Computed values

At the r2SCAN meta-GGA level, orthorhombic Sc11Ag4Zn9 (Cmmm) shows a formation energy of -0.3 eV per atom.
According to r2SCAN meta-GGA, G-phase Ta6Ni16Ge7 has a V_zz(Ta) of 9.89 ×10²¹ V/m², a quadrupole asymmetry parameter for tantalum of 0.00, a Ta quadrupolar coupling magnitude of 758 MHz and a highest Ta NQR frequency of 162 MHz.
At the r2SCAN meta-GGA level, Rb2Si2O5 (C2/c) shows an energy separation ΔE to the next valence band of 0.00 eV.
According to r2SCAN meta-GGA, hexagonal La3RhIr2Sn3 (P-62m) has a stiffness coefficient c11 of 148 GPa, a stiffness coefficient c12 of 83.7 GPa, a stiffness coefficient c13 of 84.7 GPa, a stiffness coefficient c33 of 170 GPa and a stiffness coefficient c44 of 47.4 GPa.
At the r2SCAN+rVV10 level, orthorhombic SrLa3Se4 (Cmmm) shows a ρλ along the worst axis of 21.1 ×10⁻¹⁶ Ω m².
According to r2SCAN meta-GGA, orthorhombic Ba2AlGe3 (Fmmm) has a g(E_F) of 0.48 per eV per atom.
At the r2SCAN+rVV10 level, YSbAs2 (Pm) shows an average Bader charge of Y of 1.85 e, an average Bader charge of Sb of 0.44 e and an average Bader charge of As of -1.14 e.
At the r2SCAN+U level, orthorhombic Np2ClF6 (Immm) shows a m(Np) of 3.03 Bohr magnetons.